| compound | symmetry | method | remark | bulk modulus [GPa] |
|---|---|---|---|---|
| YInV2O8 | I-4m2 | PET-MAD-S 1.6 (machine-learned potential) | doubtful: the cell is unstable against strain in DFT | 147 |
| hexagonal SrCu₃Si₂ | #194 | DFT-PBEsol | - | 90 |
| monoclinic NaCu₃ZrTeSeS₂ | #8 | DFT-PBEsol | - | 45 |
| CoNi3Cu2 | P-3m1 | EAM (force field) | - | 156 |
| tetragonal Ta₈V | #139 | DFT-PBEsol | - | 206 |
| monoclinic NbIr₅ | #10 | MACE-MPA-0 (machine-learned potential) | - | 360 |
| tetragonal YRhAl₅ | #123 | HISS | - | 105 |
| trigonal RbCdSbCl₆ | #149 | PET-OMat-S (machine-learned potential) | - | 13 |
| tetragonal Mn₂PdNi₉ | #123 | SevenNet-l3i5 (machine-learned potential) | - | 172 |
| W3TaNb2Pt6 | C2/m | PET-OMat-S (machine-learned potential) | - | 254 |
| orthorhombic MgPt₄Ni₂Pd₂ | #44 | EAM (force field) | - | 199 |
| rhombohedral Rb₃Ag₃As₂ | #166 | DFT-PBEsol | - | 24 |